DFT results

According to DFT (r2SCAN), BaAuSe₂O₆ (space group C2/c) has a ⟨q_Bader⟩(Ba) of 1.71 e, a ⟨q_Bader⟩(Au) of 0.90 e, a ⟨q_Bader⟩(Se) of 2.02 e and a ⟨q_Bader⟩(O) of -1.11 e.

At the DFT (r2SCAN) level, CuCa₂O₂Br (space group R3̄m) shows a ⟨q_Bader⟩(Ca) of 1.56 e, a ⟨q_Bader⟩(Cu) of 0.45 e, a ⟨q_Bader⟩(O) of -1.38 e and a ⟨q_Bader⟩(Br) of -0.81 e.

According to DFT (r2SCAN), Ga₃Zn₄RhLa₂ (space group P4̄m2) has a ⟨q_Bader⟩(La) of 1.50 e, a ⟨q_Bader⟩(Rh) of -0.89 e, a ⟨q_Bader⟩(Zn) of -0.19 e and a ⟨q_Bader⟩(Ga) of -0.46 e.

At the DFT (r2SCAN) level, Zn₉Ag₂Mg (space group R3̄m) shows a ⟨q_Bader⟩(Mg) of 1.59 e, a ⟨q_Bader⟩(Ag) of -0.17 e and a ⟨q_Bader⟩(Zn) of -0.14 e.